Simulation summary

| Formula | Symmetry | Functional | Total energy relative to the CaF₂-type structure [meV atom⁻¹] |
|---|---|---|---|
| monoclinic HfO2 | P21/c | BLYP | -106.3 |